Task: estimate the r2SCAN meta-GGA result for lithium carbide (Li$_{2}$C$_{2}$) in #71.
Answer: hole mass (along b) 0.94 m_e, hole mass (along c) 6.0 m_e and hole mass (along a) 6.2 m_e

Task: estimate the r²SCAN+rVV10 result for KNaS2 in P-62m.
Answer: electrons per atom (filled shells, K 3p) 6.0, band centre from the valence band top (filled shells, K 3p) -13.24 eV, electrons per atom (filled shells, S 3p) 4.8 and band centre from the valence band top (filled shells, S 3p) -2.33 eV

Q: What does r2SCAN meta-GGA give for Mo2 Ti3 Zr1 in #123?
A: The quadrupole coupling size (Mo) is 2.82 MHz and the highest NQR line (Mo) is 0.845 MHz.

Q: What does r2SCAN meta-GGA give for P2 Ti2 W1 in #127?
A: The mean Bader basin volume (Ti) is 9.4 Å³, the mean Bader basin volume (W) is 18.0 Å³ and the mean Bader basin volume (P) is 16.8 Å³.